Computed values

We ran AM05 on Ag₆SiSO₈ in I4₁/amd and found that its theoretical largest energy gap near the Fermi level is 0.930 eV and its theoretical electronic gap between occupied and empty levels is 0.135 eV. We ran HSE06 hybrid DFT on Ni substituting for Se (site 2 of 3) in ZrSe3 in P21/m (1 in 24) and found that its theoretical largest energy gap near the Fermi level is 0.837 eV and its theoretical electronic gap between occupied and empty levels is 0.837 eV. Experimentally, undoped ZrSe3 (ZrSe3 type, P21/m) has an optical gap of 1.2 eV (optical absorption).